an O vacancy near the interface of SiO2 on Si3N4 (model 2) (3.2 Å from interface 1 in a-SiO2, coordinated by 2 Si) was studied in r²SCAN (remark: one site in one model; shallow levels aren't counted), where its preferred charge state for a Fermi level at the valence band top of amorphous Si3N4 equals 0.00 e and its defect charge state with the Fermi level at the conduction band edge of amorphous Si3N4 equals -1 e.